According to rVV10, alpha-krypton difluoride (at a pressure of 1 GPa) (remark: doubtful) has an orientationally averaged effective hole mass (harmonic average) of 2.649 mₑ.

According to SCAN, CaMnF6 (P312, trigonal) (remark: doubtful) has an orientationally averaged effective hole mass (harmonic average) of 4.386 mₑ.

At the r2SCAN level, CsICl6 (R-3, rhombohedral) (-3% isotropic strain within the (0001) plane) shows an orientationally averaged effective hole mass (harmonic average) of 2.913 mₑ, a median optical transition energy of 4.913 eV, a strain energy per atom of 5.742 meV/atom and an avg. in-plane stress (+ = tension) of -0.911 GPa.

According to rev-vdW-DF2, GeBr4 (C2/c) (remark: doubtful) has an orientationally averaged effective hole mass (harmonic average) of 3.453 mₑ.

According to LMBJ, monoclinic HfO2 (P21/c) (remark: doubtful) has an orientationally averaged effective hole mass (harmonic average) of 2.634 mₑ.

At the r2SCAN level, Al4P2AsSb (P3m1, trigonal) shows an orientationally averaged effective hole mass (harmonic average) of 0.291 mₑ, a G_VRH of 42.68 GPa, a Young's modulus (Voigt–Reuss–Hill average) of 107.7 GPa, an elastic modulus C11 of 137.6 GPa and an elastic modulus C12 of 48.98 GPa.

According to PBEsol, Pb3Mg2S5 (C2/m, monoclinic) (using the Pb3Cd2S5 cell parameters) has an orientationally averaged effective hole mass (harmonic average) of 0.250 mₑ.

At the PBEsol level, Ba2GaO3Br (P4/nmm, tetragonal) shows an orientationally averaged effective hole mass (harmonic average) of 1.828 mₑ.

According to r2SCAN, Ag2SiSeTe2 (Cmc21, orthorhombic) (-1.6% isotropic strain within the (100) plane) has an orientationally averaged effective hole mass (harmonic average) of 0.584 mₑ, a strain energy per atom of 2.752 meV/atom and an avg. in-plane stress (+ = tension) of -0.940 GPa.

According to PBEsol, PbHg2SeTe2 (Cm, monoclinic) has an orientationally averaged effective hole mass (harmonic average) of 0.585 mₑ.

According to LDA, C2H9N11O8 (C2/c, monoclinic) (at a pressure of 0.5 GPa) has an orientationally averaged effective hole mass (harmonic average) of 5.660 mₑ.

According to MS0, FeNb2S6 (Cm, monoclinic) (-1.6% [010] uniaxial strain) (remark: doubtful) has an orientationally averaged effective hole mass (harmonic average) of 2.784 mₑ.

At the r2SCAN level, Pb4Mg2Se5Te (P-3m1, trigonal) shows an orientationally averaged effective hole mass (harmonic average) of 0.174 mₑ, a G_VRH of 28.98 GPa, a Young's modulus (Voigt–Reuss–Hill average) of 73.58 GPa, an elastic modulus C11 of 85.28 GPa and an elastic modulus C12 of 33.55 GPa.

At the r2SCAN level, C4H5N3O5 (P-1) (remark: doubtful) shows an orientationally averaged effective hole mass (harmonic average) of 3.467 mₑ.

According to r2SCAN+D3(BJ), C28H30O2S2 (P-1, triclinic) (at a pressure of 3 GPa) has an orientationally averaged effective hole mass (harmonic average) of 1.574 mₑ.

At the PBEsol level, KTlI2 (R-3m, rhombohedral) (at a pressure of 6 GPa) shows an orientationally averaged effective hole mass (harmonic average) of 0.529 mₑ.

At the PBEsol level, CdSnCl6 (P312, trigonal) (remark: doubtful) shows an orientationally averaged effective hole mass (harmonic average) of 1.292 mₑ.

According to N12, SbGaS3 (R3m, rhombohedral) has an orientationally averaged effective hole mass (harmonic average) of 0.795 mₑ.

According to AM05, MgAg2ZrSe4 (I-4, tetragonal) (+2.4% isotropic strain within the (001) plane) has an orientationally averaged effective hole mass (harmonic average) of 1.057 mₑ.

At the LDA level, Zn3InAlS6 (R3, rhombohedral) (using the Zn3InAlSe6 cell parameters) shows an orientationally averaged effective hole mass (harmonic average) of 0.991 mₑ.

According to rev-vdW-DF2, WMo2S3Se3 (Cm) has an orientationally averaged effective hole mass (harmonic average) of 0.809 mₑ.

According to HSE06+D3, C6H5BrN2 (P-1, triclinic) (at a pressure of 4 GPa) (remark: doubtful) has an orientationally averaged effective hole mass (harmonic average) of 5.172 mₑ.

At the PBEsol level, Cu4ScInAl2S4Se4 (C2, monoclinic) (+2% isotropic strain within the (100) plane) shows an orientationally averaged effective hole mass (harmonic average) of 0.969 mₑ, a strain energy per atom of 5.453 meV/atom and an avg. in-plane stress (+ = tension) of 2.179 GPa.

At the HSE06 level, LaAlP2O6 (R-3m) (remark: doubtful) shows an orientationally averaged effective hole mass (harmonic average) of 1.671 mₑ.

At the LDA level, chlorogermane (Cmc21, orthorhombic) (remark: doubtful) shows an orientationally averaged effective hole mass (harmonic average) of 1.536 mₑ.

At the LDA level, Sr2CdO2I2 (C2/m) shows an orientationally averaged effective hole mass (harmonic average) of 1.099 mₑ, a G_VRH of 20.28 GPa, a Young's modulus (Voigt–Reuss–Hill average) of 52.98 GPa, an isotropic Poisson ratio (VRH) of 0.306 and a polycrystalline longitudinal sound velocity of 3.587 km s⁻¹.

At the PBEsol level, cesium hexachlorotantalate (R-3, rhombohedral) shows an orientationally averaged effective hole mass (harmonic average) of 2.171 mₑ.

According to rVV10, C4H10N2O4 (P212121, orthorhombic) (-0.5% isotropic strain within the (001) plane) has an orientationally averaged effective hole mass (harmonic average) of 4.720 mₑ, a strain energy per atom of 0.062 meV/atom and an avg. in-plane stress (+ = tension) of -0.241 GPa.

At the LDA level, ZrGe3O8 (C2/m, monoclinic) shows an orientationally averaged effective hole mass (harmonic average) of 1.530 mₑ.

According to OFR2, C6H8N2O2 (P21/c, monoclinic) (at a pressure of 8 GPa) has an orientationally averaged effective hole mass (harmonic average) of 1.798 mₑ.

At the PBEsol level, KInBr3 (R-3) shows an orientationally averaged effective hole mass (harmonic average) of 1.072 mₑ, a G_VRH of 5.07 GPa, a Young's modulus (Voigt–Reuss–Hill average) of 13.83 GPa, an elastic modulus C11 of 27.39 GPa and an elastic modulus C12 of 15.36 GPa.

According to r2SCAN, MgK2SnS4 (P-42m, tetragonal) (remark: doubtful) has an orientationally averaged effective hole mass (harmonic average) of 1.724 mₑ.